{"formula": "Mg₆IrTl₂ (101̄1) surface", "sg": "P6̄2m", "xc": "r²SCAN", "specific surface energy [J/m^2]": 0.80}
{"formula": "Sb₃SiSe₆ (010) surface", "sg": "R3", "xc": "r²SCAN", "specific surface energy [J/m^2]": 0.07}